Simulation summary

Formula; Symmetry; Theory; Formation energy [eV atom⁻¹]
cerium nickel silicide CeNi5Si3; Cmcm; r²SCAN; -0.69
SrSiTeO6; P312; HSE; -2.17
NaScS2; R-3m; r2SCAN+rVV10; -2.03
hafnium tin selenide Hf5Sn2Se12; C2/m; r2SCAN+rVV10; -1.26
Cu2ZnGeSe4; I-4; HSE; -0.50
ordered CuI0.5Cl0.5; P-4m2; r2SCAN+rVV10; -0.35
LuSeF; P21/m; r2SCANh; -3.16
magnesium palladium phosphide Mg2PdP; F-43m; r²SCAN; -0.21
cesium nickel antimonide Cs2NiSb2; Cmcm; r²SCAN; -0.47
sodium silver oxide Na3AgO2; Ibam; HSE; -1.01
intermetallic Ti2CoAl; Fm-3m; GGA-PBE; -0.31
OsOF3; P42/mnm; r2SCAN+rVV10; -1.71
hafnium aluminum carbide Hf5Al3C; P63/mcm; r²SCAN; -0.52
fcc RhH; -; GGA-PBE; 0.06
lanthanum rhodium germanide LaRh6Ge4; P-6m2; r²SCAN; -0.79
Na4Al2Si4O12(O2); Fmm2; r²SCAN; -2.68